Calculated properties

1. Cu3 K1 Li1 Na1 P2 (space group R3m, #160): r2SCAN meta-GGA D$_{calc}$ 3.599 g/cm3, average nearest-neighbor distance 2.559 angstrom, lattice constant a 5.154 angstrom, lattice parameter c 19.35 angstrom, ⟨d⟩ from the Cu site to its 2 NNs 2.240 angstrom
2. Ga8 Sr1 Y1 (space group C2/m, #12): DFT (PBEsol) D$_{calc}$ 6.172 g/cm3, average nearest-neighbor distance 2.638 angstrom, lattice constant a 11.21 angstrom, unit-cell edge length b 4.542 angstrom, lattice parameter c 8.372 angstrom, interaxial angle β in the conventional cell 112.1 °